Simulation summary

YAl3N4 [Cm], Au on Al's site, an ordered alloy, on the 2a site with 4 N neighbours at a mean 1.96 Å | HSE (remark: a further charge may be stable) | lowest stable charge state -2 e
Y3Al5O12 garnet, Cu substitutional on Al, at the 16a Wyckoff position with 6 O nearest neighbours, average distance 1.92 Å | r2SCAN with HSE06 band edges (remark: this method missed its lab check) | lowest stable charge state -2 e